| compound | space group | functional | result |
|---|---|---|---|
| cubic Sr$_{3}$GeO$_{5}$ | P$\bar{4}$3m | HSE06 hybrid DFT | calculated least direct gap 3.86 eV; density 4.63 g/cm³; energy above competing phases 62 meV/atom |
| rhombohedral CdIBr | R3m | HSE06 hybrid DFT | calculated least direct gap 3.19 eV |
| KSc2InS4 | P2/m | HSE06 hybrid DFT | calculated least direct gap 1.62 eV |
| orthorhombic Tl$_{4}$(CO$_{3}$)Cl$_{2}$ | Pmm2 | r2SCAN+rVV10 | calculated least direct gap 2.53 eV |